Computed values

compound; case; method; remark; energy barrier relative to the adsorbed reactants [eV]; TS energy relative to isolated reactants [eV]
α-cristobalite SiO₂(101) with a single-silanol surface concentration of 4.9 × 10¹⁴ cm⁻²; "reaction Al-O-H* + SiMe3(NMe2) → Al-O-SiMe3* + HNMe2 (next cycle's ligand exchange; following O-H* + AlMe3 → O-AlMe2* + CH4 and then O-AlMe2* + H2O → O-AlMe(OH)* + CH4 and then O-AlMe(OH)* + H2O → O-Al(OH)2* + CH4; the grafted Al is bonded to one O and one OH of the surface), 1.63 nm² cell"; r2SCAN+rVV10; "this method missed its lab check on barriers; a higher saddle may lie on the way; the barrier may be largely the molecule's release from another site; the saddle covers only a later part of the step; the starting surface has a lower form"; 1.21; -0.05